DFT results

With MACE-MPA-0 (machine-learned potential), we obtain for monoclinic Fe3Cu2Co2 (No. 12) an atomic volume of 12 Å³ per atom.
Calculations on YTi4Mn5 (P4/mmm) with PET-OMat-S (machine-learned potential) yield an atomic volume of 15 Å³ per atom.
Calculations on W3Se2Te4 (P-6m2) (+1% biaxial strain in the (0001) plane) with rev-vdW-DF2 yield an atomic volume of 25 Å³ per atom.
Calculations on K2NiCoH6 (P-3m1) with MACE-MPA-0 (machine-learned potential) yield an atomic volume of 13 Å³ per atom.